BaYCu$_{2}$O$_{5}$ (barium yttrium copper oxide) (#123), -2.25% (001) biaxial strain
functional: r2SCAN
density of states within about 0.2 eV of the Fermi energy: 0.463 states/eV per atom
half-trace of the in-plane stress tensor (compression negative): -8.417 GPa

hcp nickel (#194)
functional: PBEsol
density of states within about 0.2 eV of the Fermi energy: 1.998 states/eV per atom
avg. Fermi velocity v$_{F}$: 1.970 10⁵ m/s
spin polarization near the Fermi level: -83.21 %
G$_{H}$: 87.30 GPa
aggregate Young's modulus Y (VRH): 232.0 GPa
maximum spin magnetic moment on a single atom: 0.643 μ_B
observed: Ni (Fm-3m): shear modulus = 76 GPa (typical value); Ni (fcc, Fm-3m): Young's modulus = 199.5 GPa, ordered moment = 0.6 μB (for Ni, 0 K, neutron diffraction)

GdZnTl intermetallic (#194), biaxially strained by +1.6% in the (0001) plane, cell otherwise fixed
functional: PBEsol
remark: doubtful
density of states within about 0.2 eV of the Fermi energy: 0.625 states/eV per atom
spin polarization near the Fermi level: -34.42 %
ΔE vs. the undeformed cell: 5.935 meV atom⁻¹

PbAl$_{2}$SnO$_{6}$ (lead aluminum tin oxide) (#123)
functional: r2SCAN
density of states within about 0.2 eV of the Fermi energy: 0.117 states/eV per atom